First-principles data

According to HSEsol, ordered Mg0.5Zn0.5Cl2 (space group No. 7) has a computed energy band gap of 6.04 eV. According to PBE+D3(BJ), a neutral vacant Se site in NbMoS2Se2 (space group No. 187) (24-atom cell) has a mean radial shift ⟨Δr⟩ of the defect's first neighbours (negative if inward) of 0.124 Å and a largest displacement magnitude among host-lattice atoms of 0.175 Å. At the r²SCAN level, neutral antisite Ga on the Al sublattice in GaAlZnSe4 (space group No. 82) (35-atom cell) shows a computed largest spacing between adjacent energy levels near the Fermi level of 2.421 eV and a computed ε(lowest unoccupied) − ε(highest occupied) of 2.421 eV. According to PBE, a (100) slab of alpha-potassium hydrogen difluoride (space group No. 140) (13.7 Å film) has a computed energy band gap of 7.21 eV.